{"compound": "In3NSb2", "space_group": "I-4m2", "method": "HSE06", "density of states within about 0.2 eV of the Fermi level [states/eV per atom]": 0.118}
{"compound": "LaVN2(10-10) slab", "space_group": "P3121", "system": "6.4 Å film", "method": "PBEsol", "density of states within about 0.2 eV of the Fermi level [states/eV per atom]": 0.613, "spin polarisation near the Fermi level [%]": 12.87, "largest spin moment on one atom [μB]": 0.519}
{"compound": "CrMnAl", "space_group": "I4mm", "method": "PBEsol", "density of states within about 0.2 eV of the Fermi level [states/eV per atom]": 0.510, "mean Fermi velocity [10⁵ m/s]": 3.256, "shear modulus (Hill average) [GPa]": 140.9, "Young's modulus (Hill average) [GPa]": 346.5, "elastic constant C11 [GPa]": 408.4, "elastic constant C12 [GPa]": 105.0}
{"compound": "HfTi2V2N5(110) slab", "space_group": "I4/mmm", "system": "4.2 Å film", "method": "r2SCAN", "density of states within about 0.2 eV of the Fermi level [states/eV per atom]": 0.531}
{"compound": "MnNi3(100) slab", "space_group": "I4/mmm", "system": "8.8 Å film", "method": "r2SCAN", "density of states within about 0.2 eV of the Fermi level [states/eV per atom]": 0.688, "spin polarisation near the Fermi level [%]": -68.75, "largest spin moment on one atom [μB]": 4.086}
{"compound": "Ag2In(001) slab", "space_group": "I41/amd", "system": "12.6 Å film", "method": "r2SCAN", "density of states within about 0.2 eV of the Fermi level [states/eV per atom]": 0.349}
{"compound": "RhSn4", "space_group": "I41/acd", "system": "(110) surface, 8.9 Å film", "method": "r2SCAN", "density of states within about 0.2 eV of the Fermi level [states/eV per atom]": 0.361}
{"compound": "Zr5TiC6(100) slab", "space_group": "C2/m", "system": "20.8 Å film", "method": "HISS", "density of states within about 0.2 eV of the Fermi level [states/eV per atom]": 0.081}
{"compound": "RuNi4Al5(100) slab", "space_group": "C2/m", "system": "17.8 Å film", "method": "r²SCAN+rVV10", "density of states within about 0.2 eV of the Fermi level [states/eV per atom]": 0.414}
{"compound": "Ta3Mo8(100) slab", "space_group": "C2/m", "system": "11.3 Å film", "method": "r2SCAN", "density of states within about 0.2 eV of the Fermi level [states/eV per atom]": 0.732}
{"compound": "Sc3BiTe2(001) slab", "space_group": "Immm", "system": "6.2 Å film", "method": "r²SCAN+SOC", "density of states within about 0.2 eV of the Fermi level [states/eV per atom]": 0.601}
{"compound": "Co3Al2B2", "space_group": "Cmmm", "system": "(100) surface, 4.4 Å film", "method": "BEEF-vdW", "density of states within about 0.2 eV of the Fermi level [states/eV per atom]": 0.849, "spin polarisation near the Fermi level [%]": -29.26, "largest spin moment on one atom [μB]": 1.200}